At the HISS level, N on O's site in rutile GeO2 (P42/mnm) (net spin 0 μB at charge +5 and 1 μB at charge +4, in a metastable form at charge +4) (remark: it has rearranged away from the named sites; the same atoms are lower as another defect; an unsure charge correction; from an extrapolated curve; such values missed their lab check) shows a relaxation energy in charge state +4, from the equilibrium geometry of charge state +5 of 1.60 eV and a S (q = +4, from the q = +5 geometry) of 33.
According to HSE06, C on O's site in alpha-Al2O3 (R-3c) (net spin 2 μB at charge 0 and 1 μB at charge -1) (remark: such values missed their lab check) has a relaxation energy in charge state 0, from the equilibrium geometry of charge state -1 of 1.41 eV, a S (q = 0, from the q = -1 geometry) of 20, a ħω_eff, charge state q = 0, along the 0/-1 configuration coordinate of 62 meV, a relaxation energy in charge state -1, from the equilibrium geometry of charge state 0 of 1.45 eV, a S (q = -1, from the q = 0 geometry) of 20 and a ħω_eff, charge state q = -1, along the 0/-1 configuration coordinate of 64 meV.
According to HISS, a Tc_Zr center in monoclinic O2Zr (P21/c) (total spin moment of 1 μB in the -4 charge state and 0 μB in the -5 charge state) (remark: one charge is never the lowest (negative U); such values missed their lab check) has a relaxation energy in charge state -4, from the equilibrium geometry of charge state -5 of 0.90 eV, a S (q = -4, from the q = -5 geometry) of 20, a ħω_eff, charge state q = -4, along the -4/-5 configuration coordinate of 37 meV, a relaxation energy in charge state -5, from the equilibrium geometry of charge state -4 of 0.85 eV, a S (q = -5, from the q = -4 geometry) of 19 and a ħω_eff, charge state q = -5, along the -4/-5 configuration coordinate of 37 meV.
According to r2SCAN, the Zn_Ga–Sn_Ga pair in GaInO4Zn (P2/m) (cation-ordered structure, total magnetic moment 1 μB for q = +1 and 0 μB for q = 0) (remark: one charge would lose its carrier to a band; depends on the cell's size; from an extrapolated curve; such values missed their lab check) has a relaxation energy in charge state +1, from the equilibrium geometry of charge state 0 of 0.30 eV and a S (q = +1, from the q = 0 geometry) of 5.3.
According to r2SCAN, C on O's site in rutile SnO2 (P42/mnm) (net spin 1 μB at charge +3 and 0 μB at charge +2) (remark: it has rearranged away from the named sites; the same atoms are lower as another defect; from an extrapolated curve; such values missed their lab check) has a relaxation energy in charge state +2, from the equilibrium geometry of charge state +3 of 1.51 eV.
At the HSE06 level, a W_Al center in wurtzite AlN (total spin moment of 3 μB in the 0 charge state and 4 μB in the -1 charge state) (remark: the spin is unsure; such values missed their lab check) shows a relaxation energy in charge state 0, from the equilibrium geometry of charge state -1 of 0.88 eV, a S (q = 0, from the q = -1 geometry) of 25, a ħω_eff, charge state q = 0, along the 0/-1 configuration coordinate of 29 meV, a relaxation energy in charge state -1, from the equilibrium geometry of charge state 0 of 0.68 eV, a S (q = -1, from the q = 0 geometry) of 21 and a ħω_eff, charge state q = -1, along the 0/-1 configuration coordinate of 25 meV.
At the DD-r2SCAN level, the C_i–Ge_Si pair in diamond cubic Si (Fd-3m) (total spin moment of 0 μB in the 0 charge state and 1 μB in the -1 charge state) (remark: such values missed their lab check) shows a relaxation energy in charge state 0, from the equilibrium geometry of charge state -1 of 0.18 eV, a S (q = 0, from the q = -1 geometry) of 8.3, a ħω_eff, charge state q = 0, along the 0/-1 configuration coordinate of 22 meV, a relaxation energy in charge state -1, from the equilibrium geometry of charge state 0 of 0.07 eV, a S (q = -1, from the q = 0 geometry) of 3.4 and a ħω_eff, charge state q = -1, along the 0/-1 configuration coordinate of 20 meV.
According to r2SCAN, an O_i center in HfO4Zr (Pc) (total spin moment of 0 μB in the 0 charge state and 1 μB in the -1 charge state) (remark: a lower electronic state was found; one charge is never the lowest (negative U); such values missed their lab check) has a relaxation energy in charge state 0, from the equilibrium geometry of charge state -1 of 2.11 eV, a S (q = 0, from the q = -1 geometry) of 37, a ħω_eff, charge state q = 0, along the 0/-1 configuration coordinate of 54 meV and a ħω_eff, charge state q = -1, along the 0/-1 configuration coordinate of 40 meV.